Calculated properties

r2SCAN+SOC predicts that neutral C at an interstitial site (C_i) in LaRh6Se8 in R-3, no. 148 (30-site supercell) has a density of states within about 0.4 eV of the Fermi energy of 0.392 states/eV per atom.

GGA-PBEsol gives a neutral Au-on-Sb antisite in Ba2AuSb in Fm-3m (32-atom cell) (remark: doubtful: the moment doesn't fit the electron count, so bands are partly filled on this k-mesh) a net spin magnetisation per cell of 1.538 Bohr magnetons and a maximum site-projected spin moment of 0.177 Bohr magnetons.

r2SCAN+D3(BJ)-ATM gives a neutral Li self-interstitial (Li_i) in Na2LiRhH6 in P-3m1, no. 164 (60-atom supercell, referenced to the pure elements) a defect formation energy of 0.36 eV.

r²SCAN predicts that CrPd6Sn in P4/mmm, no. 123 has a lattice parameter a of 3.959 Å and a c lattice constant of 7.851 Å.

PET-MAD-S 1.6 (machine-learned potential) predicts that MgCu2I4 in I-42m, no. 121 has a Hill-averaged shear modulus G_H of 10.50 GPa, a Hill-averaged Young's modulus of 27.22 GPa, an elastic stiffness coefficient c11 of 30.84 GPa, an elastic stiffness coefficient c12 of 19.03 GPa, an elastic stiffness coefficient c13 of 17.64 GPa and an elastic stiffness coefficient c33 of 29.66 GPa.

rVV10 predicts that a 2D slab of ThNI in P4/nmm, no. 129 (1L) has an E_vac − E_CBM of 3.36 eV.

HSE06 predicts that a neutral Sc vacancy (next to 8 In and 4 Sc) in Sc3In2Al in P4/mmm (24-atom cell, from the pure elements) (remark: doubtful: it includes the strain energy of another functional's geometry) has a defect formation energy of 1.18 eV.

HSE06 gives Ba3RuO5 in Immm, no. 71 a net magnetic moment μ of 0.04 μB per atom.

GGA-PBEsol predicts that the (110) Sc3Ru2Al surface in P4/mmm, no. 123 (6.9-Å-thick slab) has a density of states within about 0.2 eV of the Fermi energy of 0.826 states/eV per atom.

vdW-DF-C09 predicts that neutral N at an interstitial site (N_i) in Ag2Cu in P4/mmm, no. 123 (silver-rich, 24 atoms/cell) (remark: doubtful: it includes the strain energy of another functional's geometry) has a defect formation energy of 1.17 eV.

r²SCAN gives a neutral In vacancy defect (Vac_In) in ScZnIn2 in Cmcm, no. 63 (32-site supercell) a density of states within about 0.4 eV of the Fermi energy of 0.457 states/eV per atom.

HSEsol gives the (10-10) surface of PbAl2ZrO6 in P-3m1 (9.0 Å film) a calculated direct gap E_g,dir of 3.612 eV.

mBEEF predicts that the (100) NbSe4 surface in P4/mcc, no. 124 (5.9-Å-thick slab) (remark: doubtful: it includes the strain energy of another functional's geometry) has a surface formation energy of -0.07 J/m2.

rev-vdW-DF2 gives CuGeNO in Pmc2_1, no. 26 an electron effective mass m* of 0.51 m_0.

SevenNet-0 (machine-learned potential) predicts that In2Sb4Se4Te5 in Cm, no. 8 (remark: doubtful: it includes the strain energy of another functional's geometry) has an enthalpy of formation of -0.26 eV atom⁻¹.

HSE06 predicts that Hg substituting for Al in CdAlAsSe in R3m (1 in 7) has a calculated maximum bandgap in the neighbourhood of the Fermi energy of 1.548 eV and a calculated energy separation between the highest filled and lowest empty states of 0.000 eV.